DFT results

With r2SCAN, we obtain for BaSnS2 [P21/c, #14] a ΔE_f of -1.51 eV per atom.
Calculations on IrPdBe2 [Fm-3m, #225] with r2SCAN yield a ΔE_f of -0.61 eV per atom.
With PBEsol, we obtain for Na7As3H2 [I4/mmm] a ΔE_f of -0.30 eV per atom.
With r2SCAN, we obtain for HfCrB4 [Cmmm, #65] a ΔE_f of -0.69 eV per atom.
Calculations on CaRhAs [Pnma, #62] with r2SCAN yield a ΔE_f of -0.98 eV per atom.
Calculations on KCN4 [C2/m, #12] with HSE06+D3 yield a ΔE_f of -0.14 eV per atom.
Calculations on Sn2F [P-3m1, #164] with r2SCAN+rVV10 yield a ΔE_f of -1.08 eV per atom.
Calculations on Ca2ZnP2 [Cmc21, #36] with PBEsol yield a ΔE_f of -1.02 eV per atom.
Calculations on BaCuSi [P63/mmc, #194] with r2SCAN+rVV10 yield a ΔE_f of -0.31 eV per atom.
With r2SCAN, we obtain for PbHgSeCl2 [Cmcm] a ΔE_f of -0.90 eV per atom.
Calculations on WO3 [Cmcm, #63] with r2SCAN yield a ΔE_f of -2.23 eV per atom. When WO3 (P21/c) is measured, the formation enthalpy is -842.91 kJ/mol (single crystal, 298.15 K, bomb calorimetry).
With r2SCAN+rVV10, we obtain for Na3CrO3F3 [R3, #146] a ΔE_f of -2.44 eV per atom.
With r2SCAN, we obtain for higher manganese silicide Mn4Si7 a ΔE_f of -0.24 eV per atom. When Mn4Si7 (P-4c2) is measured, the formation enthalpy is -73.7 kcal/mol (tetragonal, 298 K).
With r2SCAN+rVV10, we obtain for RbAuTe [P63/mmc, #194] a ΔE_f of -0.74 eV per atom.
With r2SCAN+U, we obtain for CuNiV2O6 [P1, #1] a ΔE_f of -1.89 eV per atom.
Calculations on PuIr2B2C [I4/mmm] with r2SCAN yield a ΔE_f of -0.59 eV per atom.
With r2SCAN+rVV10, we obtain for Rb3AuPb4H2 [Cm, #8] a ΔE_f of -0.24 eV per atom.
Calculations on RbPN2 [I-42d, #122] with r2SCAN+rVV10 yield a ΔE_f of -0.71 eV per atom.
With PBEsol, we obtain for TlBaLaF6 [I4mm, #107] a ΔE_f of -3.47 eV per atom.
With r2SCAN, we obtain for Hf6PtAl2 [P-62m] a ΔE_f of -0.52 eV per atom.
With HSE06, we obtain for Li3SbS3 [R3m] a ΔE_f of -1.01 eV per atom.
With optB86b-vdW, we obtain for Bi2MgTe4 [R-3m] a ΔE_f of -0.40 eV per atom.
With r2SCAN, we obtain for AlGeSbTe [P3m1, #156] a ΔE_f of -0.23 eV per atom.
With r2SCAN, we obtain for YbPtZn [Pnma] a ΔE_f of -0.98 eV per atom.